Computed values

Calculations on an Os self-interstitial (Os<sub>i</sub>) in cubic osmium monosilicide (space group No. 221) (Os-Os split interstitial at an Os site, axis close to ⟨01-1⟩) with RPBE + dilute-defect thermodynamics (remark: not checked against measurements; uses lower magnetic states in which it wasn't relaxed) yield an apparent defect formation energy at 300 °C, stoichiometric composition of 7.87 eV, an apparent defect formation energy at 300 °C, 0.2 at.% excess Os of 6.91 eV and an apparent defect formation energy at 300 °C, 0.2 at.% excess Si of 8.84 eV. Calculations on Hf on Si's site in HfSi2 (space group Cmcm) (site of multiplicity 4 and symmetry m2m, lowest such form found) with PBEsol + dilute-defect thermodynamics (remark: not checked against measurements) yield an apparent defect formation energy at 300 °C, stoichiometric composition of 3.30 eV, an apparent defect formation energy at 300 °C, 0.2 at.% excess Hf of 0.82 eV and an apparent defect formation energy at 300 °C, 0.2 at.% excess Si of 4.54 eV. With RPBE + dilute-defect thermodynamics, we obtain for Al vacancy in Al3Zr (space group I4/mmm) (site of multiplicity 4 and symmetry 4mm, D023 structure) (remark: the same calculation in r2SCAN missed its lab check on diffusion in compounds) an apparent defect formation energy at 300 °C, stoichiometric composition of 1.39 eV, an apparent defect formation energy at 300 °C, 0.2 at.% excess Al of 1.85 eV and an apparent defect formation energy at 300 °C, 0.2 at.% excess Zr of 1.03 eV. With RPBE + dilute-defect thermodynamics, we obtain for a Si self-interstitial (Si<sub>i</sub>) in tetragonal pentatungsten trisilicide (space group No. 140) (near-⟨001⟩ Si-Si split interstitial on the Si site) (remark: not checked against measurements) an apparent defect formation energy at 300 °C, stoichiometric composition of 5.21 eV, an apparent defect formation energy at 300 °C, 0.2 at.% excess Si of 4.61 eV and an apparent defect formation energy at 300 °C, 0.2 at.% excess W of 5.43 eV. Calculations on antisite Si on the Ru sublattice (Si<sub>Ru</sub>) in cubic ruthenium monosilicide (space group No. 221) with PBEsol + dilute-defect thermodynamics (remark: not checked against measurements) yield an apparent defect formation energy at 300 °C, stoichiometric composition of 3.06 eV, an apparent defect formation energy at 300 °C, 0.2 at.% excess Ru of 4.74 eV and an apparent defect formation energy at 300 °C, 0.2 at.% excess Si of 1.38 eV. With RPBE + dilute-defect thermodynamics, we obtain for antisite Lu on the Al sublattice (Lu<sub>Al</sub>) in cubic Al<sub>2</sub>Lu (space group No. 227) (remark: not checked against measurements) an apparent defect formation energy at 300 °C, stoichiometric composition of 1.46 eV, an apparent defect formation energy at 300 °C, 0.2 at.% excess Al of 2.91 eV and an apparent defect formation energy at 300 °C, 0.2 at.% excess Lu of 0.00 eV. With PBEsol + dilute-defect thermodynamics, we obtain for an Ir self-interstitial (Ir<sub>i</sub>) in cubic IrAl (space group No. 221) (near-⟨101⟩ Ir-Ir split interstitial on the Ir site) (remark: not checked against measurements; pairs of vacancies form at almost no cost in this crystal) an apparent defect formation energy at 300 °C, stoichiometric composition of 7.83 eV, an apparent defect formation energy at 300 °C, 0.2 at.% excess Al of 7.94 eV and an apparent defect formation energy at 300 °C, 0.2 at.% excess Ir of 7.72 eV. With r2SCAN + dilute-defect thermodynamics, we obtain for Nb vacancy in Al3Nb (space group I4/mmm) (D022 structure) (remark: this method missed its lab check on diffusion in compounds) an apparent defect formation energy at 300 °C, stoichiometric composition of 1.87 eV, an apparent defect formation energy at 300 °C, 0.2 at.% excess Al of 0.00 eV and an apparent defect formation energy at 300 °C, 0.2 at.% excess Nb of 3.26 eV. With r2SCAN + dilute-defect thermodynamics, we obtain for interstitial Pt in Pt2Si (space group I4/mmm) (in an open site, not as a dumbbell, lowest such form found) (remark: not checked against measurements) an apparent defect formation energy at 300 °C, stoichiometric composition of 2.87 eV, an apparent defect formation energy at 300 °C, 0.2 at.% excess Pt of 2.29 eV and an apparent defect formation energy at 300 °C, 0.2 at.% excess Si of 3.83 eV. With PBEsol + dilute-defect thermodynamics, we obtain for a Si self-interstitial (Si<sub>i</sub>) in rhombohedral calcium disilicide (space group No. 166) (lowest-energy non-dumbbell interstitial found, in an open site) (remark: not checked against measurements) an apparent defect formation energy at 300 °C, stoichiometric composition of 1.74 eV, an apparent defect formation energy at 300 °C, 0.2 at.% excess Ca of 2.81 eV and an apparent defect formation energy at 300 °C, 0.2 at.% excess Si of 1.31 eV. Calculations on an Al vacancy (V<sub>Al</sub>) in orthorhombic Al<sub>3</sub>Ni (space group No. 62) (special position of multiplicity 4 on a .m. mirror plane) with r2SCAN + dilute-defect thermodynamics (remark: this method missed its lab check on diffusion in compounds) yield an apparent defect formation energy at 300 °C, stoichiometric composition of 1.50 eV, an apparent defect formation energy at 300 °C, 0.2 at.% excess Al of 1.88 eV and an apparent defect formation energy at 300 °C, 0.2 at.% excess Ni of 1.22 eV. Calculations on a Si vacancy (V<sub>Si</sub>) in orthorhombic dinickel silicide (space group No. 62) with r2SCAN + dilute-defect thermodynamics (remark: this method missed its lab check on diffusion in compounds) yield an apparent defect formation energy at 300 °C, stoichiometric composition of 0.97 eV, an apparent defect formation energy at 300 °C, 0.2 at.% excess Ni of 0.39 eV and an apparent defect formation energy at 300 °C, 0.2 at.% excess Si of 2.71 eV. With PBEsol + dilute-defect thermodynamics, we obtain for Si vacancy in Mo5Si3 (space group I4/mcm) (site of multiplicity 8 and symmetry m.2m) (remark: the same calculation in r2SCAN missed its lab check on diffusion in compounds) an apparent defect formation energy at 300 °C, stoichiometric composition of 2.35 eV, an apparent defect formation energy at 300 °C, 0.2 at.% excess Mo of 1.52 eV and an apparent defect formation energy at 300 °C, 0.2 at.% excess Si of 3.21 eV. With PBEsol + dilute-defect thermodynamics, we obtain for an Al self-interstitial (Al<sub>i</sub>) in monoclinic CuAl (space group No. 12) (interstitial void site, not a split interstitial, lowest-energy configuration found, cell setting with β = 125°) (remark: not checked against measurements) an apparent defect formation energy at 300 °C, stoichiometric composition of 1.55 eV, an apparent defect formation energy at 300 °C, 0.2 at.% excess Al of 1.26 eV and an apparent defect formation energy at 300 °C, 0.2 at.% excess Cu of 1.76 eV. With PBEsol + dilute-defect thermodynamics, we obtain for antisite Si on the Ru sublattice (Si<sub>Ru</sub>) in orthorhombic Ru<sub>2</sub>Si (space group No. 62) (multiplicity 4, point symmetry .m., most stable such form found) (remark: not checked against measurements) an apparent defect formation energy at 300 °C, stoichiometric composition of 1.04 eV, an apparent defect formation energy at 300 °C, 0.2 at.% excess Ru of 2.07 eV and an apparent defect formation energy at 300 °C, 0.2 at.% excess Si of 0.00 eV. With r2SCAN + dilute-defect thermodynamics, we obtain for a Ta self-interstitial (Ta<sub>i</sub>) in tetragonal ditantalum silicide (space group No. 140) (lowest-energy non-dumbbell interstitial found, in an open site) (remark: not checked against measurements) an apparent defect formation energy at 300 °C, stoichiometric composition of 8.18 eV, an apparent defect formation energy at 300 °C, 0.2 at.% excess Si of 9.09 eV and an apparent defect formation energy at 300 °C, 0.2 at.% excess Ta of 6.97 eV.